Simulation summary

r2SCAN+rVV10 gives the reaction Hf-N + H2O → Hf-OH + H-N of one molecule with one Hf-N bond in amorphous Hf2Si2O5N2 network (one selected typical bond of 2.12 Å, first shell of 3 O + 2 N around the attacked Hf and 1 Si + 2 Hf around the departing N, where the angles to the bond are 99° and 135°) (remark: this method missed its lab check on reaction energies; a learned potential made the glass; other bonds change too; the search is unsure in glasses with a metal; the attacked bond doesn't fully break) a reaction energy ΔE referenced to the isolated molecule and the bare glass, negative if favorable of 0.17 eV.

rev-vdW-DF2 gives MoO2Br2* → MoO2Br* + Br* on the Si-terminated (10-11) surface of hexagonal MoSi2 (remark: this method puts whole depositions too far uphill; the surface itself rearranges) a reaction energy at infinite separation of the adsorbed species of -0.52 eV.

rev-vdW-DF2 predicts that H atom transfer from adsorbed CHCHCHC to the Si-terminated CoSi2(111) surface, leaving CHCHCC* (remark: not checked against measurements) has a reaction energy at infinite separation of the adsorbed species of 0.57 eV.

HSE06-D3(BJ)//r2SCAN+rVV10 gives the reaction Mo(CO)6 → Mo(CO)5* + CO at a full inhibitor layer of butylamine (bound by BuNH2 + OH* → C4H10N* + H2O; 3.6 per nm²), less one molecule per cell, on amorphous Al2O3 with 7.2 OH per nm² (1.11 nm² cell) (remark: not checked against measurements; one patch of a glass that a learned potential made; the separated products may be too high; the slab has a lower form) an overall energy change of reaction from isolated reactants to isolated products of 0.66 eV.